Calculated properties

In2GaAl3Sb6 [Pmm2], neutral In vacancy, 48-atom cell by mTASK (remark: doubtful) => net spin moment of the cell 0.313 μB, largest spin moment on one atom 0.057 μB
monoclinic GaIn7P7Sb [Cm], neutral vacant In site (Va_In) (site 5 of 7), 32-atom cell by HSE06 hybrid DFT (remark: doubtful: the moment doesn't fit the electron count, so bands are partly filled on this k-mesh) => net spin moment of the cell 1.501 μB, largest spin moment on one atom 0.380 μB
diamond cubic silicon [Fd-3m], substitutional Mo atom (Mo_Si), 1 in 54 by r2SCAN meta-GGA => net spin moment of the cell 2 μB
monoclinic Al3In3P5Sb [Pm], Ru at the In position (Ru_In) (next to 4 P), 1 in 6 by r2SCAN meta-GGA (remark: doubtful: the moment doesn't fit the electron count, so bands are partly filled on this k-mesh) => net spin moment of the cell 1.222 μB, largest spin moment on one atom 0.663 μB
monoclinic ordered In0.25Al0.75P [Cm], neutral vacant In site (Va_In), 48-atom cell by DFT-LDA (remark: doubtful: the moment doesn't fit the electron count, so bands are partly filled on this k-mesh) => net spin moment of the cell 1.749 μB, largest spin moment on one atom 0.210 μB
trigonal Bi2CaMn2 [P-3m1], Ga at the Mn position (Ga_Mn), 1 in 12 by TM => net spin moment of the cell 5.915 μB, largest spin moment on one atom 4.156 μB
wolframite-type InVO4 [P2/c], P substituting for O (2-fold site), 6.25% P by r2SCAN meta-GGA => net spin moment of the cell 1 μB, largest spin moment on one atom 0.799 μB
monoclinic LaO8Ta2Y [C2], Zr at the Ta position (Zr_Ta) (site 1 of 2), 1 in 4 by DFT (PBEsol) => net spin moment of the cell 0.962 μB, largest spin moment on one atom 0.135 μB
monoclinic Cl2H3Rb5 [C2/m], neutral vacant H site (Va_H) (6-fold site), 30-atom cell by SCAN+rVV10 => net spin moment of the cell 1.001 μB, largest spin moment on one atom 0.016 μB
stibnite antimony(III) sulfide [Pnma], Ge at the Sb position (Ge_Sb) (3-fold site), 1 in 16 by r2SCAN meta-GGA => net spin moment of the cell 1 μB, largest spin moment on one atom 0.216 μB
trigonal AsCaMg2Sb [P3m1], neutral Mg self-interstitial (Mg_i), 45-atom cell by LAK => net spin moment of the cell 0.000 μB, largest spin moment on one atom 0.000 μB
monoclinic CrF6GaIn [C2], neutral Ga self-interstitial (Ga_i), 27-atom cell by r2SCAN+rVV10 => net spin moment of the cell 11 μB, largest spin moment on one atom 3.260 μB
orthorhombic HMgN [Ama2], C at the N position (C_N), 1 in 16 by r2SCAN meta-GGA => net spin moment of the cell 1 μB, largest spin moment on one atom 0.176 μB
orthorhombic CLa4Ni3O7 [Immm], far pair by OFR2 (remark: doubtful) => net spin moment of the cell 2.357 μB
trigonal CdHgTe3Zn [P3m1], Ga at the Cd position (Ga_Cd) (site 2 of 2), 1 in 8 by DFT (PBEsol) (remark: doubtful) => net spin moment of the cell 0.476 μB, largest spin moment on one atom 0.085 μB
cubic Ba2CoO6Re [Fm-3m], Fe at the Co position (Fe_Co), 1 in 4 by r2SCAN+rVV10 (remark: not the ground state; doubtful) => net spin moment of the cell 9 μB, largest spin moment on one atom 3.864 μB
orthorhombic Na2PtTe2 [Cmc21], As at the Te position (As_Te) (5-fold site), 1 in 12 by DFT (PBEsol) (remark: doubtful: the moment doesn't fit the electron count, so bands are partly filled on this k-mesh) => net spin moment of the cell 0.778 μB, largest spin moment on one atom 0.178 μB
trigonal Ag2BaMgO8V2 [P-3], Zr at the vanadium position (Zr_V), 16.7% Zr by r2SCAN+D3(BJ) => net spin moment of the cell 1 μB, largest spin moment on one atom 0.231 μB
tetragonal Li2RaS4Si [I-42m], neutral vacant Ra site (Va_Ra), 32-atom cell by DFT (PBEsol) (remark: doubtful) => net spin moment of the cell 0.293 μB, largest spin moment on one atom 0.021 μB
chalcopyrite zinc tin phosphide [I-42d], Re at the Zn position (Re_Zn), 1 in 8 by r2SCAN meta-GGA (remark: doubtful: the moment doesn't fit the electron count, so bands are partly filled on this k-mesh) => net spin moment of the cell 0.852 μB, largest spin moment on one atom 0.201 μB
monoclinic Ag2HgSe2SnTe2 [C2], Mn at the Ag position (Mn_Ag), 1 in 8 by r2SCAN meta-GGA (remark: doubtful: the moment doesn't fit the electron count, so bands are partly filled on this k-mesh) => net spin moment of the cell 4.627 μB, largest spin moment on one atom 4.387 μB
rhombohedral I2La2Pb [R-3m], neutral vacant La site (Va_La), 35-atom cell by r2SCAN+D3(BJ) => net spin moment of the cell 1 μB, largest spin moment on one atom 0.129 μB
tetragonal AlGa6N8Y [P-42m], neutral Al self-interstitial (Al_i), 32-atom cell by optPBE-vdW => net spin moment of the cell 1 μB, largest spin moment on one atom 0.165 μB
cubic zinc(II) oxide (ZnO) [F-43m], Ni at the Zn position (Ni_Zn), 1 in 27 by SOGGA => net spin moment of the cell 2.074 μB, largest spin moment on one atom 1.552 μB
BaSi4O9 [P-6c2], Au substituting for Si (6-fold site), 1 in 8 by PBEsol+U => net spin moment of the cell 1 μB, largest spin moment on one atom 0.389 μB
orthorhombic zinc silicon nitride [Pna21], Pt at the Zn position (Pt_Zn), 1 in 8 by r2SCAN meta-GGA => net spin moment of the cell 2 μB, largest spin moment on one atom 0.942 μB
Cd2HfSnO6 [R3], In substituting for Sn, 1 in 4 by DFT (PBEsol) (remark: doubtful: the moment doesn't fit the electron count, so bands are partly filled on this k-mesh) => net spin moment of the cell 0.805 μB, largest spin moment on one atom 0.053 μB
tetragonal AIS, Ti at the Ag position (Ti_Ag), 1 in 8 by r2SCAN+rVV10 (remark: doubtful: the moment doesn't fit the electron count, so bands are partly filled on this k-mesh) => net spin moment of the cell 1.888 μB, largest spin moment on one atom 1.411 μB
rhombohedral C2MgMnO6 [R-3], F at the O position (F_O), 1 in 18 by r2SCAN+rVV10 => net spin moment of the cell 14 μB, largest spin moment on one atom 4.446 μB
Ba2Bi2Se5 [P-3m1], As substituting for Se (next to 3 Bi), 1 in 20 by r2SCAN+D3(BJ) => net spin moment of the cell 1 μB, largest spin moment on one atom 0.446 μB
Tl3FeCl5 [Fmmm], neutral Tl vacancy (9-fold site), 36-atom cell by r2SCAN meta-GGA => net spin moment of the cell 17 μB, largest spin moment on one atom 3.596 μB
Hf2S3Se [P21/m], neutral S vacancy (site 2 of 3), 24-atom cell by r2SCAN+D3(BJ) (remark: doubtful: the moment doesn't fit the electron count, so bands are partly filled on this k-mesh) => net spin moment of the cell 1.768 μB, largest spin moment on one atom 0.204 μB